DFT results

## initially bare GaAs(110), after adsorbing 13.3 O per nm², removal of one surface atom as GaO(g), 1.35 nm² cell
RPBE//r2SCAN+rVV10 results
remark: not checked against measurements; a rebuilt layer, which a real surface needn't reach; an upper bound
removal energy (at the easiest site found, with any ligands taken from the surface): 4.06 eV

## Cl-adsorbed AlN(10-10) (θ = 6.5 Cl/nm², initially adsorbate-free surface), removal of one surface atom as AlCl3(g), 0.93 nm² cell
r2SCAN+rVV10 results
remark: not checked against measurements; a rebuilt layer, which a real surface needn't reach; an upper bound
removal energy (at the easiest site found, with any ligands taken from the surface): 6.48 eV

## hydroxylated (111) surface of bixbyite Y₂O₃ with 3.1 bridging OH groups per nm², following adsorption of 3.1 HCl per nm², removal of one surface atom as H2O(g), 1.94 nm² cell
HSE06//r2SCAN+rVV10 results
remark: not checked against measurements; a rebuilt layer, which a real surface needn't reach; an upper bound
removal energy (at the easiest site found, with any ligands taken from the surface): 0.80 eV

## initially bare Si₀.₅Ge₀.₅(100)-p(2×2) with buckled dimers after adsorption of 1.6 H per nm², removal of one surface atom as GeH(g), 1.23 nm² cell
RPBE//r2SCAN+rVV10 results
remark: not checked against measurements; an upper bound; one random arrangement of the alloy
removal energy (at the easiest site found, with any ligands taken from the surface): 4.74 eV

## initially bare GaN(10-10), after adsorbing 4.1 H per nm², removal of one surface atom as NH3(g), 0.99 nm² cell
r2SCAN+rVV10 results
remark: not checked against measurements; an upper bound
removal energy (at the easiest site found, with any ligands taken from the surface): 4.12 eV

## germanium (100) surface, initially bare with p(2×2) buckled dimers, with 7.8 × 10¹⁴ I atoms/cm² adsorbed, removal of one surface atom as GeI4(g), 1.28 nm² cell
HSE06//r2SCAN+rVV10 results
remark: not checked against measurements; a rebuilt layer, which a real surface needn't reach; an upper bound
removal energy (at the easiest site found, with any ligands taken from the surface): 1.08 eV

## initially bare cubic TaN(100), after replacing 10.4 N per nm² by 2 O each, removal of one surface atom as TaO2(g), 0.77 nm² cell
r2SCAN+rVV10 results
remark: not checked against measurements; a rebuilt layer, which a real surface needn't reach; an upper bound; r2SCAN+rVV10's magnetism here may be an artefact; the slab may be too thin; the starting surface has a lower form
removal energy (at the easiest site found, with any ligands taken from the surface): 7.15 eV

## rearranged form of bare C54-TiSi2(001), after adsorbing 11.5 O per nm², removal of one surface atom as SiO(g), 1.57 nm² cell
rev-vdW-DF2//r2SCAN+rVV10 results
remark: not checked against measurements; a rebuilt layer, which a real surface needn't reach; an upper bound; r2SCAN+rVV10's magnetism here may be an artefact
removal energy (at the easiest site found, with any ligands taken from the surface): 4.15 eV